Calculated properties

[HSE06 hybrid DFT] dhcp Au, P63/mmc starting geometry (remark: doubtful): Fermi velocity averaged over the Fermi surface = 14.72 10⁵ m/s
[DFT (PBEsol)] TiIr (Pm-3m) (remark: doubtful): Fermi velocity averaged over the Fermi surface = 2.996 10⁵ m/s
[DFT (PBEsol)] orthorhombic Ag3Sn (Pmm2) (remark: doubtful): Fermi velocity averaged over the Fermi surface = 9.499 10⁵ m/s
[HSE06 hybrid DFT] orthorhombic TiZr (Pmma) (remark: doubtful): Fermi velocity averaged over the Fermi surface = 3.943 10⁵ m/s
[r2SCAN+SOC] tetragonal HfCd (P4/nmm) (remark: doubtful): Fermi velocity averaged over the Fermi surface = 4.810 10⁵ m/s
[OFR2] cubic PtAg3 (Pm-3m), at 2 GPa: Fermi velocity averaged over the Fermi surface = 8.685 10⁵ m/s
[DFT (PBEsol)] W2CrFe (Fm-3m) (remark: doubtful): Fermi velocity averaged over the Fermi surface = 3.010 10⁵ m/s
[LDA (VWN)] hexagonal Au2SbTe (P-6m2), fixed Cu2SbTe cell (remark: doubtful): Fermi velocity averaged over the Fermi surface = 10.72 10⁵ m/s